Computed values

compound; space group; system; theory; remark; result; lab value
VRh3; Pm-3m; Mo substituting for Rh, 1 in 24; DFT-HSE06; -; density of states N(E) averaged over approximately EF ± 0.4 eV 0.454 states/eV per atom; -
InSbTe2; P21/m; -; r2SCAN+rVV10; -; "Voigt–Reuss–Hill shear modulus 13.70 GPa; Young's modulus (Voigt–Reuss–Hill average) 36.38 GPa; ν_VRH 0.328"; -
Nb3Al2C; P4132; Se substituting for C, 1 in 4; PET-MAD-S 1.6 (machine-learned potential); -; substitution energy E_sub 1.44 eV; -
Sn5CdTeSe5; Cm; -; BEEF-vdW; -; electron band mass 0.20 m₀; -
Mg3Y3PdCuAl; P3, No. 143; neutral antisite aluminum on the yttrium sublattice (AlY), 27-atom supercell, elemental reference states; DFT-r2SCAN; -; E_f 1.12 eV; -
Pb4CdS5; I4/m, No. 87; (001) slab, 8.8 Å thin film; DFT-PBEsol; -; calculated E_gap 1.14 eV; -
CuSn2SeS3; R-3m, No. 166; -; r2SCAN+D3(BJ)-ATM; -; density of states N(E) averaged over approximately EF ± 0.4 eV 0.356 states/eV per atom; -
HfTaCrN3; C2/m; -; MACE-MPA-0 (machine-learned potential); -; formation energy -1.08 eV atom⁻¹; -
NbFeGe; Pnma; (010) surface, 5.7 Å film; DFT-r2SCAN; doubtful: a missing or small moment may come from starting with too little spin, or none; surface formation energy 2.48 J m-2; -
strontium dialuminate; C2/c, No. 15; arsenic at the oxygen position (AsO) (site 1 of 4), sublattice concentration 1/28; CAM-B3LYP; doubtful; calculated maximum gap around the Fermi energy 4.837 eV; SrAl4O7 (C2/c): optical gap = 5.11 eV (powder, doped with 15% Dy3+, combustion synthesis, UV absorption)
Sc4ZrRh; C2/m, No. 12; (110) slab, 9.4 Å thin film; DFT-PBEsol; -; surface formation energy 1.62 J m-2; -
BaAgF5; P-1, No. 2; neutral fluorine vacancy (VF) (site 3 of 5), 28-atom supercell, elemental reference states; DFT-r2SCAN; doubtful: a label or description may not fit the structure that was computed; E_f 1.81 eV; -
LaRhSn3; I4mm, No. 107; (100) slab, 7.1 Å thin film; DFT-HSE06; doubtful; density of states N(E) averaged over approximately EF ± 0.2 eV 0.406 states/eV per atom; -
Ba4Au3Al; Pmm2, No. 25; neutral antisite aluminum on the gold sublattice (AlAu) (site 2 of 3), calculated in a cell of 32 atoms; DFT-PBEsol; -; density of states N(E) averaged over approximately EF ± 0.4 eV 0.812 states/eV per atom; -
CuHfP2; P4/nmm, No. 129; silver at the copper position (AgCu), sublattice concentration 1/8; DFT-r2SCAN; -; substitution energy E_sub 1.03 eV; -
mitrofanovite Pt3Te4; -; nitrogen at the tellurium position (NTe) (site 2 of 2), sublattice concentration 1/16; DFT (LDA); doubtful: it includes the strain energy of another functional's geometry; substitution energy E_sub 3.15 eV; -
alpha′-Ag3In; -; nickel at the silver position (NiAg), sublattice concentration 1/24; PET-OMat-S (machine-learned potential); -; substitution energy E_sub 0.34 eV; -
NiAs-type titanium monoselenide; -; niobium at the titanium position (NbTi), sublattice concentration 1/18; DFT-PBEsol; -; density of states N(E) averaged over approximately EF ± 0.4 eV 0.608 states/eV per atom; -
Zr8N3O2; C2/m; (110) surface, 11.0 Å film; DFT-HSE06; -; E_vac − EF 2.97 eV; -
Rh2NiGa3; P4/mmm, No. 123; neutral antisite rhodium on the nickel sublattice (RhNi), calculated in a cell of 24 atoms; optB88-vdW; -; density of states N(E) averaged over approximately EF ± 0.4 eV 0.452 states/eV per atom; -
Na3Ba3AsSb2; P-62m, No. 189; neutral antisite barium on the sodium sublattice (BaNa), 27-atom supercell, elemental reference states; DFT-HSE06; doubtful: it includes the strain energy of another functional's geometry; E_f 0.55 eV; -
PdPtSe4; P21/c, No. 14; -; DFT-PBEsol; -; formation energy -0.27 eV atom⁻¹; -
CrIr5; -; thin film exposing the (10-10) face, t_film ≈ 12 Å, surface ∥ parent {11-20}_hex, Rh replacing the outermost Ir; HSE12s; -; calculated E_gap 0.00 eV; -
Ti2Ni2Ag; P4/mbm; Ta substituting for Ti, 1 in 12; DFT-HSE06; -; density of states N(E) averaged over approximately EF ± 0.4 eV 0.526 states/eV per atom; -